Within r2SCAN+rVV10, LaO$_{12}$RbSi$_{2}$Te$_{2}$ (P$\bar{3}$) is found to have a net magnetic moment μ of 0.00 μB per atom.

Cr3C14Te6 (P-3) was studied in r2SCAN (remark: the magnetic order is undecided), where its maximum local magnetic moment equals 2.99 μB, its magnetisation μ$_{0M}$ equals 0.22 T, its spin polarization ratio at the Fermi energy (absolute value) equals 40 % and its energy gain of the FM state over the most stable alternative spin configuration equals 0.0 meV per magnetic atom.

Within HSE06 with spin-orbit coupling, AsIn$_{7}$P$_{6}$ (I$\bar{4}$m2) is found to have a theoretical energy gap of 1.18 eV.

Within r2SCAN, the (0001) surface of Ba$_{4}$Y$_{3}$F$_{17}$ (barium yttrium fluoride) (R$\bar{3}$) is found to have an E$_{surf}$ of 0.48 J/m².

Ti$_{3}$Si$_{2}$ (titanium silicide) (P6$_{3}$mc) was studied in r2SCAN, where its volume per atom equals 15.2 Å3/atom.

Within r2SCANh, La$_{16}$AuIn$_{15}$O$_{48}$ (lanthanum gold indium oxide) (P$\bar{1}$) is found to have a theoretical energy gap of 2.40 eV.

the Pt-Sn compound Pt$_{4}$Sn$_{5}$ (P6$_{3}$/mmc) was studied in r2SCAN, where its formation energy per atom equals -0.54 eV per atom.

Ni$_{4}$Zn$_{2}$AlGe (nickel zinc aluminum germanide) (R$\bar{3}$m) was studied in r2SCAN, where its net magnetic moment μ equals 0.00 μB per atom.

The (011) surface of Hf$_{3}$AlN (hafnium aluminum nitride) (Cmcm) was studied in r2SCAN, where its E$_{surf}$ equals 2.14 J/m².

The (11-1) surface of LaBiO4 (P2/c) was studied in HSE06, as a correction to r2SCAN (remark: about 0.3 eV less on a face of like energy), where its HSE06 ionization potential equals 7.79 eV and its E$_{vac}$ − E$_{C}$ (HSE06) equals 5.45 eV.

Within r2SCAN, the (312) surface of Ba2Cd3O5 (C2/m) is found to have an E$_{surf}$ of 0.75 J/m².

Within r2SCAN, TlSi15As (P3m1) is found to have a volume per atom of 21.5 Å3/atom.